r2SCAN ΔSCF run on amorphous InGaZnO4 with a low mass density of 5.24 g cm⁻³, O atom (neighbours Ga at 1.82 Å (which has 4 O), In at 2.15 Å (6 O), In at 2.18 Å (5 O)), defect-free, melt-quenched sample 4 (remark: not checked against measurements; a learned potential made the glass) finished: EB(O 1s) − ⟨EB(O 1s, defect-free film)⟩ = -0.51 eV